diamond cubic Si, complex of a C interstitial defect and a substitutional Au atom (C(i)–Au(Si)), charge -2, spin 1/2, about Cs symmetry, nucleus: Si with 1 C at 1.86 Å, 3 Si at 2.30 to 2.49 Å and 1 Au at 2.42 Å, 1.86 Å from the atom with the most spin
functional: HSE06
Voronoi spin population of the atom: 0.011 electrons
s-orbital spin population in the atom's PAW sphere: -0.004 electrons
p-projected spin magnetization within the atom's PAW sphere: -0.010 electrons
Nd↑ − Nd↓ in the atom's PAW sphere: 0.013 electrons